DFT results

Crystal, Symmetry, Method, Result
Tl2Cr3O12, Pbcn, r²SCAN+U, shear modulus 19 GPa; Young's modulus 50 GPa
NaTa3N4, P6_3/mmc, r²SCAN+rVV10, density 11.60 g/cm³; cohesive energy 6.79 eV/atom; states at Fermi level 0.534 per eV per atom
RbAgF4, I4/mcm, HSE06, theoretical least direct gap 4.05 eV; theoretical band gap with spin-orbit coupling 3.92 eV
Ni4Pt3, R3, r²SCAN, density 15.13 g/cm³; energy above competing phases 49 meV/atom; cohesive energy 5.14 eV/atom; states at Fermi level 1.11 per eV per atom